Computed values

At the DFT-r2SCAN level, RuAgO3 (Pmmm, orthorhombic) shows an electronic density of states near the Fermi level (within about 0.4 eV) of 0.549 states/eV per atom.

At the HSEsol level, Rb at the Ba position (Rb_Ba) in Ba2Ti6O13 (C2/m, monoclinic) (1 in 4) shows an electronic density of states near the Fermi level (within about 0.4 eV) of 0.106 states/eV per atom.

At the DFT-HSE06 level, Nb at the Ta position (Nb_Ta) in TaNi3 (Pm-3n, cubic) (1 in 8) shows an electronic density of states near the Fermi level (within about 0.4 eV) of 0.519 states/eV per atom.

At the DFT-PBEsol level, Na at the Pd position (Na_Pd) (site 1 of 2) in D022 NbPd3 (1 in 27) shows an electronic density of states near the Fermi level (within about 0.4 eV) of 0.513 states/eV per atom.

At the DFT-PBEsol level, a neutral Al vacancy (V_Al) in Zr4AlGe7 (C2, monoclinic) (48-atom cell) (remark: doubtful: it relaxed to a cell whose proportions differ from the given one's by over 8%) shows an electronic density of states near the Fermi level (within about 0.4 eV) of 0.300 states/eV per atom.

According to DFT-PBEsol, In at the Au position (In_Au) in Co2AuSn (Pmmm, orthorhombic) (under +1% of biaxial strain in the (100) plane ({110} on the underlying tetragonal axes), 25% In) has an electronic density of states near the Fermi level (within about 0.4 eV) of 1.135 states/eV per atom, a spin polarization ratio near the Fermi energy of -26.43 %, a net spin magnetization integrated over the cell of 2.422 Bohr magnetons and a maximum site-projected spin moment of 0.344 Bohr magnetons.

According to DFT-PBEsol, neutral antisite P on the Ge sublattice (P_Ge) in CaRh2GeP (I4mm, tetragonal) (25-atom cell) has an electronic density of states near the Fermi level (within about 0.4 eV) of 0.509 states/eV per atom.

At the r2SCAN+rVV10 level, Pt at the Ni position (Pt_Ni) in Hf4NiSi (I422, tetragonal) (1 in 4) (remark: doubtful: the average over energy may be far from the value at the Fermi level itself, and can even change the other way) shows an electronic density of states near the Fermi level (within about 0.4 eV) of 0.967 states/eV per atom.

At the BEEF-vdW level, Pd3Ag4 (Immm, orthorhombic) shows an electronic density of states near the Fermi level (within about 0.4 eV) of 0.451 states/eV per atom.

According to DFT-PBEsol, Pd at the Cu position (Pd_Cu) (site 1 of 4) in PtAg3Cu4 (Pmm2, orthorhombic) (6.25% Pd) has an electronic density of states near the Fermi level (within about 0.4 eV) of 0.305 states/eV per atom.

According to DFT-PBEsol, Ti2Ni9Zn (P4/mmm) has an electronic density of states near the Fermi level (within about 0.4 eV) of 0.867 states/eV per atom, a spin polarization ratio near the Fermi energy of -16.57 % and a maximum site-projected spin moment of 0.304 Bohr magnetons.

According to MGGAC, Sc3RuCoGa4 (P3, trigonal) has an electronic density of states near the Fermi level (within about 0.4 eV) of 0.509 states/eV per atom.

At the DFT-HSE06 level, a neutral P vacancy (site 2 of 2) in Sn3P4 (R-3m) (28-atom cell) shows an electronic density of states near the Fermi level (within about 0.4 eV) of 0.219 states/eV per atom.

According to r2SCAN+D3(BJ)+SOC, neutral antisite Ti on the Sn sublattice (Ti_Sn) in TiPt6Sn (P4/mmm, tetragonal) (32-atom cell) has an electronic density of states near the Fermi level (within about 0.4 eV) of 0.435 states/eV per atom.

According to TM, Mo substituting for As in Cu3AsS4 (I-42m) (1 in 4) has an electronic density of states near the Fermi level (within about 0.4 eV) of 0.253 states/eV per atom.

According to DFT-HSE06, a neutral Sb vacancy (V_Sb) in La4SbSe2S (Imma, orthorhombic) (32-atom cell) has an electronic density of states near the Fermi level (within about 0.4 eV) of 0.436 states/eV per atom.

At the optB88-vdW level, As at the Pb position (As_Pb) (9-fold site) in Sr5Pb3F (Fmmm, orthorhombic) (1 in 12) shows an electronic density of states near the Fermi level (within about 0.4 eV) of 0.530 states/eV per atom.

According to DFT-r2SCAN, Cd substituting for Ag (4-fold site) in Ba2Ag3GaSn4 (P-4m2) (1 in 12) has an electronic density of states near the Fermi level (within about 0.4 eV) of 0.369 states/eV per atom.

At the N12 level, a neutral Au vacancy (V_Au) in Mg4Au2Zn (R-3m, rhombohedral) (28-atom cell) shows an electronic density of states near the Fermi level (within about 0.4 eV) of 0.333 states/eV per atom.

At the HISS level, Ba2Pt3CuGe4 (C222, orthorhombic) shows an electronic density of states near the Fermi level (within about 0.4 eV) of 0.369 states/eV per atom.

At the DFT-r2SCAN level, Ti4In9Hg (Pm, monoclinic) (close pair) (remark: doubtful: the average over energy may be far from the value at the Fermi level itself, and can even change the other way) shows an electronic density of states near the Fermi level (within about 0.4 eV) of 0.671 states/eV per atom.

At the DFT-PBEsol level, Hf5Sn3 (P63/mcm, hexagonal) shows an electronic density of states near the Fermi level (within about 0.4 eV) of 0.603 states/eV per atom.

At the OFR2 level, Ta at the Ca position (Ta_Ca) in Ba4SrCa2 (R-3m, rhombohedral) (25% Ta) shows an electronic density of states near the Fermi level (within about 0.4 eV) of 1.621 states/eV per atom.

At the DFT-HSE06 level, a neutral In vacancy (V_In) in IrZnIn2 (P63/mmc, hexagonal) (32-atom cell) shows an electronic density of states near the Fermi level (within about 0.4 eV) of 0.250 states/eV per atom.